DFT results

* monoclinic MgH₄O₂Br₂ (C2/m), cell parameters taken from MgH₄O₂I₂: DFT-LDA one-third of the trace of the high-frequency dielectric tensor 2.451, static refractive index n(0) averaged over directions 1.566
* tetragonal CaSr₃S₃O (P4/mmm): DFT (PBEsol) one-third of the trace of the high-frequency dielectric tensor 4.833, static refractive index n(0) averaged over directions 2.198, linear birefringence (e-ray index minus o-ray index) -0.001
* trigonal ordered BeCd₀.₅Zn₀.₅S₂ (P3m1): AM05 one-third of the trace of the high-frequency dielectric tensor 5.740, static refractive index n(0) averaged over directions 2.396, linear birefringence (e-ray index minus o-ray index) 0.106
* triclinic ordered RbSbS₀.₅Te₀.₅Se (P1): DFT (PBEsol) one-third of the trace of the high-frequency dielectric tensor 6.771, static refractive index n(0) averaged over directions 2.602
* orthorhombic rubidium sodium copper iodide Rb₃NaCuI₅ (Imm2): DFT (PBEsol) one-third of the trace of the high-frequency dielectric tensor 3.804, static refractive index n(0) averaged over directions 1.950
* orthorhombic ordered In₀.₂Al₀.₈Sb₀.₂As₀.₈ (Imm2): DFT (PBEsol) (remark: doubtful) one-third of the trace of the high-frequency dielectric tensor 11.00, static refractive index n(0) averaged over directions 3.316
* trigonal magnesium zinc telluride MgZn₅Te₆ (P3m1): r²SCAN+D3(BJ) one-third of the trace of the high-frequency dielectric tensor 7.166, static refractive index n(0) averaged over directions 2.677
* orthorhombic ordered Mg₀.₅Zn₀.₅Te (Pmn2₁): r2SCAN meta-GGA one-third of the trace of the high-frequency dielectric tensor 6.209, static refractive index n(0) averaged over directions 2.492
* BaPbC4N4S4 (C2): r2SCAN meta-GGA one-third of the trace of the high-frequency dielectric tensor 3.955, static refractive index n(0) averaged over directions 1.989
* orthorhombic MgCa₂SbAs (Cmc2₁): DFT (PBEsol) (remark: doubtful) one-third of the trace of the high-frequency dielectric tensor 10.64, static refractive index n(0) averaged over directions 3.263
* monoclinic AlGaCaSe₂S₂ (P2₁), +0.8% equibiaxial strain in (010): DFT (PBEsol) (remark: doubtful) one-third of the trace of the high-frequency dielectric tensor 5.683, static refractive index n(0) averaged over directions 2.384
* Bi6WO12 (R-3): r²SCAN+D3(BJ) one-third of the trace of the high-frequency dielectric tensor 6.026, static refractive index n(0) averaged over directions 2.455, linear birefringence (e-ray index minus o-ray index) 0.010